First-principles data

We ran GGA-PBEsol on SrZrSbAsO8 in Cm (remark: doubtful: the cell and its end members may not have kept one structure) and found that its energy of mixing from SrZrAs2O8 and SrZrSb2O8 in the C2/m structure is 58.52 meV/atom.